DFT results

Within DFT (r2SCAN), ScCu2Zn (P63/mmc) is found to have a 450 nm reflectance of 43 %, a 550 nm reflectance of 43 %, a 633 nm reflectance of 47 % and a 650 nm reflectance of 47 %.

Within r2SCAN+rVV10, La8GeTe4S3 (R-3m) is found to have a 450 nm reflectance of 26 %, a 550 nm reflectance of 22 %, a 633 nm reflectance of 20 % and a 650 nm reflectance of 22 %.

Within DFT (r2SCAN), CuZn2 (Pnma) is found to have a 450 nm reflectance of 59 %, a 550 nm reflectance of 36 %, a 633 nm reflectance of 75 % and a 650 nm reflectance of 77 %.

Within DFT (r2SCAN), cubic antiperovskite Ca3SnN is found to have a 450 nm reflectance of 25 %, a 550 nm reflectance of 19 %, a 633 nm reflectance of 8 % and a 650 nm reflectance of 8 %.

Within DFT (r2SCAN), Ca5Pd4 (C2/m) is found to have a 450 nm reflectance of 42 %, a 550 nm reflectance of 49 %, a 633 nm reflectance of 56 % and a 650 nm reflectance of 58 %.

Within DFT (r2SCAN), La2MgAu4Ge3 (P-4m2) is found to have a 450 nm reflectance of 52 %, a 550 nm reflectance of 52 %, a 633 nm reflectance of 52 % and a 650 nm reflectance of 53 %.

Within DFT (r2SCAN), Ba2PdCu3Sb4 (P-4m2) is found to have a 450 nm reflectance of 43 %, a 550 nm reflectance of 37 %, a 633 nm reflectance of 35 % and a 650 nm reflectance of 37 %.

Hf2ZrSnN (Cmcm) was studied in DFT (r2SCAN), where its 450 nm reflectance equals 41 %, its 550 nm reflectance equals 47 %, its 633 nm reflectance equals 51 % and its 650 nm reflectance equals 52 %.

Within DFT (r2SCAN), FeCo (Imma) is found to have a 450 nm reflectance of 49 %, a 550 nm reflectance of 49 %, a 633 nm reflectance of 51 % and a 650 nm reflectance of 51 %.

Within DFT (r2SCAN), Ca2MgIr3Ga4 (P-4m2) is found to have a 450 nm reflectance of 57 %, a 550 nm reflectance of 60 %, a 633 nm reflectance of 63 % and a 650 nm reflectance of 64 %.

Y6RuRh5 (Cmmm) was studied in DFT (r2SCAN), where its 450 nm reflectance equals 35 %, its 550 nm reflectance equals 42 %, its 633 nm reflectance equals 54 % and its 650 nm reflectance equals 56 %.

Within DFT (r2SCAN), HfTi4N6 (Cmcm) is found to have a 450 nm reflectance of 34 %, a 550 nm reflectance of 27 %, a 633 nm reflectance of 19 % and a 650 nm reflectance of 17 %.

Ni12CuB5 (Immm) was studied in DFT (r2SCAN), where its 450 nm reflectance equals 58 %, its 550 nm reflectance equals 62 %, its 633 nm reflectance equals 64 % and its 650 nm reflectance equals 65 %.

Within DFT (r2SCAN), Au4Ga3Sb3 (P3m1) is found to have a 450 nm reflectance of 72 %, a 550 nm reflectance of 72 %, a 633 nm reflectance of 74 % and a 650 nm reflectance of 73 %.

Cu5Au6Ga (Immm) was studied in DFT (r2SCAN), where its 450 nm reflectance equals 49 %, its 550 nm reflectance equals 66 %, its 633 nm reflectance equals 81 % and its 650 nm reflectance equals 84 %.

NiRh3Al4 (P4/mmm) was studied in DFT (r2SCAN), where its 450 nm reflectance equals 42 %, its 550 nm reflectance equals 45 %, its 633 nm reflectance equals 49 % and its 650 nm reflectance equals 50 %.

Within DFT (r2SCAN), Pd2ZrSb (P63/mmc) is found to have a 450 nm reflectance of 47 %, a 550 nm reflectance of 45 %, a 633 nm reflectance of 48 % and a 650 nm reflectance of 48 %.

Within DFT (r2SCAN), LaHfIr2Al (I-4m2) is found to have a 450 nm reflectance of 49 %, a 550 nm reflectance of 48 %, a 633 nm reflectance of 45 % and a 650 nm reflectance of 46 %.

Within DFT (r2SCAN), Sc4SiC2Sb (P-6m2) is found to have a 450 nm reflectance of 47 %, a 550 nm reflectance of 53 %, a 633 nm reflectance of 56 % and a 650 nm reflectance of 56 %.

CaTiPt2 (P4/mmm) was studied in DFT (r2SCAN), where its 450 nm reflectance equals 42 %, its 550 nm reflectance equals 56 %, its 633 nm reflectance equals 57 % and its 650 nm reflectance equals 56 %.

Ca3Ni3Ga (Cmcm) was studied in DFT (r2SCAN), where its 450 nm reflectance equals 52 %, its 550 nm reflectance equals 52 %, its 633 nm reflectance equals 56 % and its 650 nm reflectance equals 56 %.

NbV2C (Cmcm) was studied in DFT (r2SCAN), where its 450 nm reflectance equals 53 %, its 550 nm reflectance equals 53 %, its 633 nm reflectance equals 54 % and its 650 nm reflectance equals 54 %.

Mg2Ag5 (C2/c) was studied in DFT (r2SCAN), where its 450 nm reflectance equals 79 %, its 550 nm reflectance equals 88 %, its 633 nm reflectance equals 91 % and its 650 nm reflectance equals 91 %.

Within DFT (r2SCAN), MgRu2Sb2 (I4/mmm) is found to have a 450 nm reflectance of 37 %, a 550 nm reflectance of 46 %, a 633 nm reflectance of 51 % and a 650 nm reflectance of 51 %.

Within DFT (r2SCAN), TiNbAuAl (Pmmm) is found to have a 450 nm reflectance of 45 %, a 550 nm reflectance of 49 %, a 633 nm reflectance of 53 % and a 650 nm reflectance of 54 %.

Ni2Si3 (P63/mmc) was studied in DFT (r2SCAN), where its 450 nm reflectance equals 49 %, its 550 nm reflectance equals 39 %, its 633 nm reflectance equals 42 % and its 650 nm reflectance equals 43 %.

Sc4IrAl3 (Pmmm) was studied in DFT (r2SCAN), where its 450 nm reflectance equals 54 %, its 550 nm reflectance equals 56 %, its 633 nm reflectance equals 56 % and its 650 nm reflectance equals 56 %.

Ca2Rh3ZnAs4 (P-4m2) was studied in DFT (r2SCAN), where its 450 nm reflectance equals 31 %, its 550 nm reflectance equals 43 %, its 633 nm reflectance equals 53 % and its 650 nm reflectance equals 56 %.

Ba4O3 (R-3m) was studied in r2SCAN+rVV10, where its 450 nm reflectance equals 12 %, its 550 nm reflectance equals 7 %, its 633 nm reflectance equals 18 % and its 650 nm reflectance equals 22 %.

Within DFT (r2SCAN), Sr2PtGeN (P21/m) is found to have a 450 nm reflectance of 28 %, a 550 nm reflectance of 41 %, a 633 nm reflectance of 41 % and a 650 nm reflectance of 40 %.

Cm2SiI2 (P-3m1) was studied in r2SCAN+rVV10, where its 450 nm reflectance equals 21 %, its 550 nm reflectance equals 25 %, its 633 nm reflectance equals 21 % and its 650 nm reflectance equals 22 %.

Within DFT (r2SCAN), Nb2MoIn (P4/mmm) is found to have a 450 nm reflectance of 60 %, a 550 nm reflectance of 57 %, a 633 nm reflectance of 55 % and a 650 nm reflectance of 55 %.